Calculated properties

| Formula | Case | Method | Remark | Result |
|---|---|---|---|---|
| CHCHCCH adsorbed on Ru(10-11) | - | rev-vdW-DF2 | - | net Bader charge on the adsorbate -0.91 e; work function change on adsorption (one adsorbate per 0.93 nm²) -0.49 eV; highest harmonic wavenumber of the adsorbate 2995 cm-1 |
| TaF₅ adsorbate on a hydroxylated TiO₂(001) anatase surface with a terminal OH coverage of 4.7 per nm² | not dissociated, surface concentration 0.78E14 cm-2 | r²SCAN+rVV10 | partly dissociated, with a bond stretched by over 18%; the real surface's reconstruction is left out; a bond of the surface opens | net Bader charge on the adsorbate -0.39 e; vacuum level shift on adsorption -0.11 eV |
| CH2CCH adsorbed on Mo(110) | - | rev-vdW-DF2 | - | net Bader charge on the adsorbate -1.24 e; work function change on adsorption (one adsorbate per 1.12 nm²) -0.25 eV; highest harmonic wavenumber of the adsorbate 3060 cm-1 |
| SiMe4 adsorbed on α-cristobalite SiO2(101) with 2.4 OSiMe3 and 2.4 OH per nm² | not dissociated, surface concentration 0.61E14 cm-2 | r²SCAN+rVV10 | distant slab atoms move, so it may depend on the cell's size; one of several forms of this termination | net Bader charge on the adsorbate 0.00 e; vacuum level shift on adsorption 0.08 eV |
| CF2 adsorbed on Rh(211) | - | rev-vdW-DF2 | - | net Bader charge on the adsorbate -0.28 e; work function change on adsorption (one adsorbate per 1.07 nm²) 0.30 eV; highest harmonic wavenumber of the adsorbate 1034 cm-1 |
| InCl₃ on the fully Si–H terminated Si(111) surface | not dissociated, surface concentration 0.87E14 cm-2 | r²SCAN+rVV10 | - | net Bader charge on the adsorbate -0.10 e; vacuum level shift on adsorption 0.75 eV |
| Ir(acac)3 adsorbed on Ir(111) precovered with 3.7 NH per nm² | 1.61 nm² cell, acac: acetylacetonate | rev-vdW-DF2 | the search may have missed a lower arrangement of the layer | net Bader charge on the adsorbate -0.07 e; work function change on adsorption -0.21 eV; highest harmonic wavenumber of the adsorbate 3102 cm-1 |
| GaCl₃ on fluorinated α-Al₂O₃(0001), bridging F density 15.3 × 10¹⁴ cm⁻² | not dissociated, surface concentration 0.73E14 cm-2 | r²SCAN+rVV10 | - | net Bader charge on the adsorbate 0.03 e; vacuum level shift on adsorption 0.11 eV |